Calculated properties

Compound	Space group	Case	lab value	Method	Result
AlN$_5$Sc$_4$	Immm, orthorhombic	(010)-plane biaxial strain: +1.6%	-	PET-MAD-S 1.6 (machine-learned potential)	elastic strain energy 7.722 meV/atom; mean in-plane normal stress in the tension-positive convention 6.879 GPa
hafnium titanate	Cm, monoclinic	-	HfTiO4 (Pbcn): density = 7.21 g/cm³	GGA-PBEsol	lattice parameter a 12.72 angstrom; b-axis length 3.857 angstrom; unit cell dimension c 6.725 angstrom; crystal density 6.116 g/cm³; average distance from each atom to its closest neighbor 1.905 angstrom; ∠(a, c) of the conventional cell 107.1 °
EuAs2P8	Cmc2_1	-	-	PBE+U	largest local magnetic moment (spin contribution) 6.740 μ_B
LaOS	Cmce, orthorhombic	(001) in-plane biaxial strain of -2.25%, no out-of-plane cell relaxation	-	PET-OMAD-S (machine-learned potential)	elastic strain energy 11.17 meV/atom; mean in-plane normal stress in the tension-positive convention -3.942 GPa
HfSe$_2$SnTe$_2$	-	nanosheet, biaxially strained in plane by -3%	-	PET-MAD-S 1.6 (machine-learned potential)	elastic strain energy 15.76 meV/atom; mean in-plane 2D stress (positive = tensile) -1.986 N/m
Cl$_8$NbSb	Cmmm, orthorhombic	-	-	optB88-vdW	E$_f$ -1.16 eV atom⁻¹
Zr2FePt3	R-3m	+3.6% shear strain between [0001] and [1-100]	-	GGA-PBEsol	average distance from each atom to its closest neighbor 2.664 angstrom; shortest bond length from Zr to its first coordination sphere 2.923 angstrom; first-shell Zr bond distance (max.) 3.194 angstrom
Cu2Ge2Se3Te	Pm	on the lattice of Sn2Ge2Se3Te	-	rev-vdW-DF2	average distance from each atom to its closest neighbor 2.578 angstrom; average Cu-site bond length (first coordination sphere) 2.776 angstrom
C$_5$NbTa$_3$Ti	R3m, rhombohedral	[0001] axis strained uniaxially by -3%	-	GGA-PBEsol	density of states within about 0.2 eV of the Fermi energy 0.284 states/eV per atom; elastic strain energy 14.37 meV/atom; σ (uniaxial, tension positive) -14.13 GPa
AuSn	R-3m	-	AuSn (Δ, P63/mmc): formation enthalpy = -0.1578 eV/atom (273 K)	GGA-PBE	E$_f$ -0.09 eV atom⁻¹
magnesium orthosilicate	P$\bar{3}$m1, trigonal	+2% [0001] uniaxial strain, lateral dimensions fixed	unstrained Mg2SiO4 (forsterite, olivine, Pnma): band gap = 8.8 eV (approximate)	HSE06@PBE	calculated smallest valence-to-conduction band gap at the same k-point 6.399 eV
Ge$_2$O$_8$SiSn	Cmm2, orthorhombic	-	-	r²SCAN	atomic volume 9.6 Å³ per atom